First-principles data

LAK + Boltzmann transport with a constant mean free path run on Ba5Pb3 (space group I4/mcm), r2SCAN structure (remark: not checked against measurements; the structure isn't fully relaxed) finished: relative resistivity change in a transverse magnetic field (orbital effect, averaged over three axes, B times mean free path of 100 T nm) = 1.6 %, relative resistivity change in a transverse magnetic field (orbital effect, averaged over three axes, B times mean free path of 1000 T nm) = 83 %, orbital Δρ/ρ (B ∥ I, three-axis average, Bℓ = 100 T nm) = 0.19 %, orbital Δρ/ρ (B ∥ I, three-axis average, Bℓ = 1000 T nm) = 2.9 %